{"formula": "amorphous HfO2 surface at a coverage of 6.7 OH per nm²", "case": "surface Hf atom (bonded to 6 O, and to O of the adsorbate; 3.3 Å below the adsorbate-free surface's top heavy atom) beside intact adsorbed EtOH, coverage 0.84 per nm²", "xc": "r2SCAN ΔSCF on r2SCAN+rVV10 geometries", "remark": "its lab check passed, but had no case like this; one small patch, and a learned potential made the glass; its calibration, in a metal, may not carry over; less sure for a transition metal in a compound", "binding energy Eb of the hafnium 4f7/2 level with respect to the vacuum level of the surface without adsorbates (calibrated to one measured line) [eV]": 20.81}